First-principles data

Calculations on Cd2AsBr (space group P3m1) with MACE-MPA-0+D3(BJ) (machine-learned potential) yield a lowest optical phonon at the zone centre (negative if imaginary) of 25.72 cm⁻¹. With DFT (PBE), we obtain for cadmoselite (cadmium selenide) a lowest optical phonon at the zone centre (negative if imaginary) of 30.69 cm⁻¹. Calculations on ordered Si0.5Ge0.5 (space group P-3m1) with r2SCAN meta-GGA yield a lowest optical phonon at the zone centre (negative if imaginary) of 65.96 cm⁻¹. Calculations on Al6Ir5Rh (space group P4/mmm) with MACE-MPA-0 (machine-learned potential) yield a lowest optical phonon at the zone centre (negative if imaginary) of 53.00 cm⁻¹. Calculations on RuGe (space group Pm-3m) (+2.4% uniaxial strain along [001], other dimensions held) with DFT (PBEsol) yield a lowest optical phonon at the zone centre (negative if imaginary) of 157.1 cm⁻¹. Calculations on BiSbS3 (space group R3m) (on the lattice of BiSbSe3) with PET-OMat-S+D3(BJ) (machine-learned potential) yield a lowest optical phonon at the zone centre (negative if imaginary) of 39.06 cm⁻¹. Calculations on ordered In0.5Ga0.5P0.5As0.5 (space group P3m1) (P = 1 GPa) with DFT (PBEsol) yield a lowest optical phonon at the zone centre (negative if imaginary) of 47.30 cm⁻¹. With PET-OMat-S+D3(BJ) (machine-learned potential), we obtain for Mo2S3Te (space group P3m1) (+0.75% uniaxial strain along [0001]) a lowest optical phonon at the zone centre (negative if imaginary) of 29.27 cm⁻¹. When CaZrO3 (orthorhombic perovskite, Pnma) is measured, the refractive index is 2.05 (at 589 nm, least principal value). Calculations on calcium zirconate (space group P3m1) with DFT (PBE) yield a lowest optical phonon at the zone centre (negative if imaginary) of 158.5 cm⁻¹, a mean electronic relative permittivity of 4.581, a long-wavelength refractive index (mean over directions) of 2.140 and a birefringence (extraordinary less ordinary index) of -0.073. Calculations on EuScMn4P4 (space group P2/m) with SevenNet-0 (machine-learned potential) yield a lowest optical phonon at the zone centre (negative if imaginary) of 96.10 cm⁻¹. Calculations on ZnCu2Ga (space group P4/mmm) (keeping the NiCu2Zn lattice) with DFT-LDA yield a lowest optical phonon at the zone centre (negative if imaginary) of 174.9 cm⁻¹. Calculations on GaAlCO (space group R3m) with DFT (PBE) yield a lowest optical phonon at the zone centre (negative if imaginary) of 141.9 cm⁻¹.